Simulation summary

[GGA-PBEsol] Sc2C in R-3m, on the lattice of Y2C: mean NN distance = 2.362 Å, mean Sc-site bond distance (CN = 3) = 2.362 Å
[r²SCAN] alpha-GeTe, (0001) in-plane biaxial strain of +1.6%, no out-of-plane cell relaxation: mean NN distance = 2.838 Å, minimum first-shell distance around Ge = 2.838 Å, longest Ge bond length in the first coordination shell = 3.331 Å
[GGA-PBEsol] ordered W0.25Mo0.75 in P4/mmm, #123, same cell size and shape as NbMo3: mean NN distance = 2.738 Å, mean W-site bond distance (CN = 8) = 2.738 Å
[GGA-PBEsol] Be1 Pd1 in Pm-3m, #221, same cell size and shape as BeNi: mean NN distance = 2.237 Å, mean Pd-site bond distance (CN = 8) = 2.237 Å
[GGA-PBEsol] GeSiC2 in P-4m2, +2% biaxial strain in the (100) plane, other dimensions held: mean NN distance = 1.935 Å, minimum first-shell distance around Ge = 1.985 Å, longest Ge bond length in the first coordination shell = 2.000 Å
[GGA-PBEsol] AlCu in P4/nmm, on the lattice of TiCu: mean NN distance = 2.553 Å, mean Al-site bond distance (CN = 14) = 2.834 Å
[GGA-PBEsol] zincblende CdSe in F-43m, #216, (001) in-plane biaxial strain of +1.6%, no out-of-plane cell relaxation: mean NN distance = 2.665 Å, minimum first-shell distance around Cd = 2.665 Å, longest Cd bond length in the first coordination shell = 2.665 Å
[GGA-PBEsol] B4 MgSe, (0001) in-plane biaxial strain of +2%, no out-of-plane cell relaxation: mean NN distance = 2.603 Å, minimum first-shell distance around Se = 2.603 Å, longest Se bond length in the first coordination shell = 2.607 Å
[GGA-PBEsol] CaF2-type NiSi2, +3% [001]/[110] shear strain: mean NN distance = 2.316 Å, minimum first-shell distance around Ni = 2.316 Å, longest Ni bond length in the first coordination shell = 2.350 Å
[GGA-PBEsol] ordered InP0.5Sb0.5 in R3m, #160, same cell size and shape as In2PAs: mean NN distance = 2.531 Å, mean Sb-site bond distance (CN = 4) = 2.679 Å
[GGA-PBEsol] Al1 Ni1 in R-3m, #166, same cell size and shape as AlCu: mean NN distance = 2.582 Å, mean Ni-site bond distance (CN = 12) = 2.665 Å
[GGA-PBEsol] rocksalt TiC in Fm-3m, #225, +2.25% [110]/[001] shear strain: mean NN distance = 2.147 Å, minimum first-shell distance around C = 2.147 Å, longest C bond length in the first coordination shell = 2.147 Å
[GGA-PBEsol] Ga3 Pt2 in P-3m1, #164, same cell size and shape as Pt2Al3: mean NN distance = 2.504 Å, mean first-shell distance ⟨R⟩ for the Ga site = 2.748 Å
[GGA-PBEsol] Te1 Zn1 in F-43m, #216, (001) in-plane biaxial strain of +1%, no out-of-plane cell relaxation: mean NN distance = 2.644 Å, minimum first-shell distance around Te = 2.644 Å, longest Te bond length in the first coordination shell = 2.644 Å
[GGA-PBEsol] C2 Hf1 Mo1 in P-3m1, #164, same cell size and shape as MoVC2: mean NN distance = 2.117 Å, mean Hf-site bond distance (CN = 6) = 2.202 Å
[GGA-PBEsol] quartz (SiO2) in P3121, #152, (0001) in-plane biaxial strain of +3%, no out-of-plane cell relaxation: mean NN distance = 1.622 Å, minimum first-shell distance around O = 1.622 Å, longest O bond length in the first coordination shell = 1.623 Å